1. Ca2P (space group R-3m): PBE+D3(BJ) product of resistivity and electron mean free path in the ab plane 30.63 10⁻¹⁶ Ω m², ρλ product along [001] 34.05 10⁻¹⁶ Ω m²
2. SrSi2 (space group P-3m1, no. 164): LDA product of resistivity and electron mean free path in the ab plane 24.38 10⁻¹⁶ Ω m², ρλ product along [001] 37.02 10⁻¹⁶ Ω m²